Simulation summary

Task: estimate the optB86b-vdW+U result for Ge₆SiO₈ (No. 216).
Answer: me* 0.56 mₑ